{"formula": "amorphous indium-gallium oxide (1:1 In:Ga)", "case": "O atom (neighbours In at 2.05 Å (which has 4 O), In at 2.16 Å (5 O), In at 2.31 Å (6 O), In at 2.35 Å (6 O); 2.18 Å from the defect) at an O vacancy (charge +2; the missing O was bonded to 3 In and 1 Ga; nearest metals In at 2.4 Å, In at 2.4 Å, Ga at 2.5 Å, In at 2.6 Å and Ga at 3.1 Å)", "xc": "HSE06 ΔSCF on r2SCAN geometries", "remark": "not checked against measurements; a learned potential made the glass; includes a lasting rearrangement of the glass; without the cell's charged background, about 0.2 eV higher per unit of positive charge", "O 1s core-level shift (CLS) from the mean O binding energy in the pristine film [eV]": 0.06}
{"formula": "amorphous In-Ga-Zn oxide (In:Ga:Zn = 1:3:2)", "case": "O atom (neighbours Ga at 1.84 Å (which has 4 O), Zn at 1.98 Å (4 O), Ga at 2.01 Å (5 O), Zn at 2.16 Å (5 O)), defect-free, quenched sample 6", "xc": "r2SCAN ΔSCF", "remark": "not checked against measurements; a learned potential made the glass", "O 1s core-level shift (CLS) from the mean O binding energy in the pristine film [eV]": 0.42}
{"formula": "amorphous indium gallium zinc oxide with an atomic ratio of In:Ga:Zn = 2:1:3", "case": "O atom (neighbours Zn at 1.98 Å (which has 4 O), Zn at 2.00 Å (5 O), Zn at 2.08 Å (4 O), In at 2.18 Å (5 O); 2.71 Å from the defect) at an O vacancy (charge +2; the missing O was bonded to 2 In and 1 Zn; nearest metals Zn at 2.3 Å, In at 2.3 Å, In at 2.8 Å, In at 3.1 Å and In at 3.2 Å)", "xc": "HSE06 ΔSCF on r2SCAN geometries", "remark": "not checked against measurements; a learned potential made the glass; without the cell's charged background, about 0.2 eV higher per unit of positive charge", "O 1s core-level shift (CLS) from the mean O binding energy in the pristine film [eV]": -0.18}
{"formula": "W(110)/a-Al2O3/W(110) stack with 6.2 extra O atoms per nm²", "case": "O atom (bonded to 3 Al at 1.75 to 1.80 Å; 2.4 Å from the defect's centre; 3.4 Å into the amorphous Al2O3 from the electrode's outer plane) at F on O's site (1.8 Å into the amorphous Al2O3 from the electrode's outer plane) in a stack", "xc": "PBEsol ΔSCF on r2SCAN geometries", "remark": "atoms' shifts narrowly missed their lab check; one small model of the interface; the stack has a lower, rebuilt form; includes a wider rearrangement of the stack; atoms move off their sites; the shift's zero is unsure by a few tenths of an eV", "O 1s binding energy shift with respect to the average in defect-free amorphous Al2O3 at 3–5.5 Å from the metal [eV]": -0.47, "O 1s initial-state BE shift relative to the average for atoms between 3 and 5.5 Å from the metal in pristine amorphous Al2O3 [eV]": -0.61, "core-hole screening contribution to the O 1s binding energy shift, referenced to the average over sites 3–5.5 Å from the metal in defect-free a-Al2O3 [eV]": 0.14}
{"formula": "ZrSiO4", "sg": "I41/amd", "case": "P on Si's site next to interstitial H, charge -2, atom: O with 2 Zr at 1.93 to 2.04 Å, 2.1 Å from the defect", "xc": "PBEsol ΔSCF on r2SCAN geometries", "remark": "such values missed their lab check", "ΔBE(O 1s) vs. defect-free bulk [eV]": -2.52}
{"formula": "1L WSe2 covered by amorphous HfO2", "case": "O atom (bonded to 2 Hf at 1.93 to 1.98 Å with an angle of 109°; 3.0 Å from the defect's centre; 1.2 Å into the amorphous HfO2 from the interface) at an O dangling bond (backed by one Hf) with Cl in place of the O (charge 0; 1.2 Å into the amorphous HfO2 from the interface) in a stack", "xc": "HSE06 ΔSCF on HSE06+D3(BJ) geometries", "remark": "atoms' shifts narrowly missed their lab check; one small model of the interface", "ΔBE (O 1s, same atom, with defect minus without) [eV]": -0.25}
{"formula": "o-phase Hf0.5Zr0.5O2 with W(001) top and bottom electrodes and 6.0 added O per nm²", "case": "O atom (bonded to 2 Hf at 2.12 to 2.23 Å and 2 Zr at 2.20 to 2.33 Å; 3.2 Å from the defect's centre; 4.0 Å into the orthorhombic Hf0.5Zr0.5O2 from the electrode's outer plane that the polarization points towards) at interstitial O (1.9 Å into the orthorhombic Hf0.5Zr0.5O2 from the electrode's outer plane that the polarization points towards) in a stack", "xc": "PBEsol ΔSCF on r2SCAN geometries", "remark": "atoms' shifts narrowly missed their lab check; one small model of the interface; the stack has a lower, rebuilt form; includes a wider rearrangement of the stack; the shift's zero is unsure by a few tenths of an eV", "O 1s BE shift with respect to the mean pristine orthorhombic Hf0.5Zr0.5O2 line between 3 and 5.5 Å from the metal [eV]": -0.06, "initial-state part of the O 1s shift (relative to the mean line 3 to 5.5 Å from the metal in the orthorhombic Hf0.5Zr0.5O2 without the defect) [eV]": -0.01, "final-state (screening) part of the O 1s shift (relative to the mean line 3 to 5.5 Å from the metal in the orthorhombic Hf0.5Zr0.5O2 without the defect) [eV]": -0.05}
{"formula": "hydroxylated (-111) surface of monoclinic ZrO2 with 4.5 bridging OH groups per nm²", "case": "O atom (bonded to H and O, and to Zr of the surface; donating an H bond to O) of intact adsorbed H2O2, adsorption density 0.75 nm⁻²", "xc": "HSE06 ΔSCF on r2SCAN+rVV10 geometries", "remark": "not checked against measurements; at best metastable, as a reacted form is lower; a bond of the surface opens; less sure, as electrons probably drifted into a level that the hole pulls down", "O 1s core-electron binding energy shift (ΔCEBE) from the O with bonded neighbours H and O in H2O2 vapour [eV]": -2.81}
{"formula": "amorphous HfO2 on amorphous InGa3Zn2O8", "case": "O atom (bonded to 1 H at 0.97 Å, 1 Zn at 2.00 Å, 1 In at 2.13 Å and 1 Hf at 2.37 Å; bonded to the added H; 0.1 Å into the amorphous InGa3Zn2O8 from the interface) at a Ga vacancy with added 3 H (charge +3; spin moment 1 μB; 2.4 Å into the amorphous InGa3Zn2O8 from the interface) in a stack", "xc": "r2SCAN ΔSCF on HSE06 geometries", "remark": "atoms' shifts narrowly missed their lab check; one small model of the interface; the mean of any spin-split line; includes a wider rearrangement of the stack; an unsure alignment; atoms move off their sites", "O 1s chemical shift from the average binding energy in the bulk-like region of the amorphous InGa3Zn2O8 in the absence of the defect [eV]": 1.99}
{"formula": "GeO2/Ge(111)", "case": "O atom (bonded to 2 Ge at 1.72 to 1.79 Å with an angle of 138°; 3.4 Å from the defect's centre; 0.5 Å into the amorphous GeO2 from the interface) at a Ge dangling bond (backed by three Ge) (charge -1; 0.5 Å into the Ge from the interface) in a stack", "xc": "r2SCAN ΔSCF on HSE06 geometries", "remark": "atoms' shifts narrowly missed their lab check; one small model of the interface", "ΔBE (O 1s, same atom, with defect minus without) [eV]": -0.30}
{"formula": "model of the nitrided SiO2–4H-SiC(11-20) interface", "case": "O atom (bonded to 2 Si at 1.60 to 1.62 Å with an angle of 123°; 5.4 Å from the defect's centre; 3.3 Å into the amorphous SiO2 from the other interface) at interstitial H (charge -1; 3.5 Å into the amorphous SiO2 from the interface) in a stack", "xc": "HSE06 ΔSCF", "remark": "atoms' shifts narrowly missed their lab check; one small model of the interface", "ΔBE (O 1s, same atom, with defect minus without) [eV]": -0.53}
{"formula": "amorphous indium gallium zinc oxide with an atomic ratio of In:Ga:Zn = 1:2:1", "case": "O atom (neighbours Ga at 1.86 Å (which has 4 O), Zn at 2.08 Å (4 O), In at 2.15 Å (6 O), In at 2.42 Å (6 O); 2.62 Å from the defect) at an O vacancy holding one H (charge +1; as H on metal; the missing O was bonded to 1 In and 2 Ga; nearest metals Ga at 1.8 Å, In at 2.3 Å, Zn at 2.8 Å, Zn at 2.8 Å and Zn at 3.1 Å)", "xc": "r2SCAN ΔSCF", "remark": "not checked against measurements; a learned potential made the glass; without the cell's charged background, about 0.2 eV higher per unit of positive charge", "O 1s core-level shift (CLS) from the mean O binding energy in the pristine film [eV]": -0.04}
{"formula": "a-SiO2/a-InGaZnO4 stack", "case": "O atom (bonded to 1 H at 0.98 Å, 2 Zn at 2.04 to 2.06 Å and 1 In at 2.22 Å; bonded to the added H; 5.1 Å into the amorphous InGaZnO4 from the other interface) at an O vacancy with added 2 H (charge +4; 6.0 Å into the amorphous InGaZnO4 from the interface) in a stack", "xc": "PBEsol ΔSCF on HSE06 geometries", "remark": "atoms' shifts narrowly missed their lab check; one small model of the interface; includes a wider rearrangement of the stack; an unsure alignment; the passivant doesn't stay bonded at the defect", "O 1s chemical shift from the average binding energy in the bulk-like region of the amorphous InGaZnO4 in the absence of the defect [eV]": 1.56, "initial-state term of the O 1s XPS chemical shift, measured from the mean peak position within the amorphous InGaZnO4 layer of the model without the defect [eV]": 0.99, "total minus initial-state O 1s BE shift, both measured from the mean line inside the amorphous InGaZnO4 with the defect absent [eV]": 0.57}
{"formula": "amorphous HfO2 and amorphous SiO2 between TiN(001) electrodes with 1.7 more O per nm²", "case": "O atom (bonded to 2 Si at 1.59 to 1.66 Å with an angle of 166°; 2.2 Å from the defect's centre; 4.0 Å into the amorphous SiO2 from the electrode's outer plane) at an O vacancy (2.0 Å into the amorphous SiO2 from the electrode's outer plane) in a stack", "xc": "LAK ΔSCF on r2SCAN geometries", "remark": "atoms' shifts narrowly missed their lab check; one small model of the interface; the stack has a lower, rebuilt form", "ΔBE (O 1s, same atom, with defect minus without) [eV]": -0.92}
{"formula": "SiO2/Si(001)", "case": "O atom (bonded to 1 H at 1.00 Å and 1 Si at 1.59 Å with an angle of 117°; 3.3 Å from the defect's centre; 4.0 Å into the amorphous SiO2 from the interface) at a Si dangling bond (backed by three O) with added S (charge -1; 2.9 Å into the amorphous SiO2 from the interface) in a stack", "xc": "HSE06 ΔSCF", "remark": "atoms' shifts narrowly missed their lab check; one small model of the interface", "ΔBE (O 1s, same atom, with defect minus without) [eV]": -1.69}
{"formula": "amorphous gallium-zinc oxide (1:5 Ga:Zn)", "case": "O atom (of those within 4 Å) whose 1s level changes most at an O vacancy (charge +2)", "xc": "HSE06 ΔSCF on r2SCAN geometries", "remark": "not checked against measurements; a learned potential made the glass; without the cell's charged background, about 0.2 eV higher per unit of positive charge; some sites include a lasting rearrangement of the glass", "average O 1s binding energy shift of 29 sites with respect to the O average in the defect-free film [eV]": 0.43, "O 1s core-level binding energy shift relative to the O average in the defect-free film (minimum over 29 sites) [eV]": -0.92, "highest of 29 site-resolved oxygen 1s binding-energy shifts, with the oxygen mean in the defect-free film taken as zero [eV]": 1.34, "O 1s core-level binding energy shift relative to the O average in the defect-free film, averaged over the 5 sites bonded to 1 Ga and 2 Zn [eV]": 0.54, "O 1s core-level binding energy shift relative to the O average in the defect-free film, averaged over the 12 sites bonded to 1 Ga and 3 Zn [eV]": 0.53, "mean O 1s core-level binding-energy shift over the 3 sites bonded to 3 Zn (relative to the O mean in the defect-free film) [eV]": -0.63}